We ran ωB97X-D3(BJ) on the transition state of the gas-phase ligand exchange Si(CH3)3(N(CH3)2) + SiCl(CH3)3 → SiCl(CH3)2(N(CH3)2) + Si(CH3)4 (singlet PES, step 1/2) and found that its separation of the silicon and carbon atoms between which the reaction forms a bond is 2.31 Å and its Si–C Mayer BO (bond made in the reaction) is 0.48.
We ran B3LYP-D4/C-PCM on the first transition state in the aqueous oxidation of the Si-C bond of Si(OH)F2-CH3 (a cluster model of a low-k organosilicate) by H2O2 (3 further explicit waters, etchant at 1 mol/L, multistep oxidation; at this point: Si-O forms and H transfer) and found that its length of the Si–C bond to the leaving group is 1.857 Å, its magnitude of the imaginary frequency ν‡ is 479 cm⁻¹, its internuclear distance of the nascent Si–O bond is 1.952 Å and its angle between the forming bond and the leaving-group bond is 87 degrees.
We ran B3LYP-D4/C-PCM on the second transition state in the aqueous cleavage of the Si-C bond of Si(OH)3-CH2Si(OH)3 (a cluster model of SiC or SiCO) by water (3 further explicit waters, in pure water, associative path; at this point: Si-C breaks and 3 H transfers) and found that its length of the Si–C bond to the leaving group is 2.802 Å and its magnitude of the imaginary frequency ν‡ is 184 cm⁻¹.
We ran B3LYP-D4/C-PCM on the first intermediate in the aqueous cleavage of the Si-C bond of SiF3-CH2OH (a cluster model of a low-k film, as made or after a plasma) by HF2⁻ (3 further explicit waters, etchant at 1 mol/L, associative path; at this point: adduct) and found that its length of the Si–C bond to the leaving group is 1.887 Å.
When the exchange reaction SiCl(CH2CH3)2(CH3)(g) + Zn(C2H5)2(g) → SiCl(CH2CH3)3(g) + Zn(C2H5)(CH3)(g) is calculated with ωB97X-D3(BJ), the Si–C bond distance (reacting bond, first reactant) is 1.86 Å, the Mayer bond order (MBO) of the reactive Si–C bond in the first reactant is 1.17, the Hirshfeld charge q_Si in reactant 1 is 0.38 e, the separation between the Zn and C atoms of the second reactant's reacting bond is 1.96 Å, the second-reactant Mayer bond order for the Zn–C bond that undergoes reaction is 0.97 and the Zn Hirshfeld charge (reactant 2) is 0.48 e.
We ran ωB97X-D3(BJ) on the reactant complex of the gas-phase reaction RuCp2 + Si(NH2)(OSiH3)3 → Ru(NH2)Cp + Si(OSiH3)3(cyclo[CHCHCHCHCH]) (singlet; second reactant: a molecular model of an amino group on oxide; surface modeled: silicon oxynitride) and found that its separation of the silicon and carbon atoms between which the reaction forms a bond is 3.83 Å and its Si–C Mayer BO (bond made in the reaction) is 0.00.
When the second transition state in the aqueous cleavage of the Si-C bond of Si(OH)3-CH2Si(OH)3 (a cluster model of SiC or SiCO) by HF2⁻ (3 further explicit waters, etchant at 1 mol/L, associative path; at this point: Si-C breaks and H transfer) is calculated with B3LYP-D4/C-PCM, the length of the Si–C bond to the leaving group is 2.894 Å and the magnitude of the imaginary frequency ν‡ is 224 cm⁻¹.
We ran ωB97X-D3(BJ) on the transition state of the gas-phase reaction CoCp2 + Si(NH2)4 → Co(NH2)Cp + Si(NH2)3(cyclo[CHCHCHCHCH]) (doublet path; second reactant: a molecular model of an amino group; surface modeled: silicon nitride) (remark: another of the model's groups binds in the highest saddle, which may lie too low) and found that its distance between the Si and C atoms of the bond being made is 2.48 Å and its Mayer's bond order for the nascent silicon-carbon bond is 0.40.
We ran ωB97X-D3(BJ) on the transition state of the gas-phase ligand exchange Ni(CH2CHCH2)Cp + SiF4 → NiCpF + SiF3CH2CHCH2 (singlet PES, step 2/2) (remark: spin-contaminated) and found that its separation of the silicon and carbon atoms between which the reaction forms a bond is 1.85 Å and its Si–C Mayer BO (bond made in the reaction) is 1.08.
We ran ωB97X-D3(BJ) on the product complex of the gas-phase reaction Al(CH3CH(CH3)O)(CH3)2 + SiF(OSiH3)3 → Al(CH3CH(CH3)O)(CH3)F + Si(CH3)(OSiH3)3 (singlet; second reactant: a molecular model of a fluoride; surface modeled: silica) and found that its separation of the silicon and carbon atoms between which the reaction forms a bond is 1.84 Å and its Si–C Mayer BO (bond made in the reaction) is 1.22.
When the transition state of the gas-phase reaction Al(CH3CH(CH3)O)(CH3)2 + Si(NH2)(OSiH3)3 → Al(CH3CH(CH3)O)(CH3)(NH2) + Si(CH3)(OSiH3)3 (singlet path; second reactant: a molecular model of an amino group on oxide; surface modeled: silicon oxynitride) is calculated with ωB97X-D3(BJ), the distance between the Si and C atoms of the bond being made is 2.05 Å and the Mayer's bond order for the nascent silicon-carbon bond is 0.78.
We ran ωB97X-D3(BJ) on the first-order saddle point on the gas-phase ligand-exchange pathway from SnH(CH3)3 + SiH4 to SnH2(CH3)2 + SiH3CH3 (singlet PES) and found that its distance between the Si and C atoms of the bond being made is 2.21 Å and its Mayer's bond order for the nascent silicon-carbon bond is 0.59.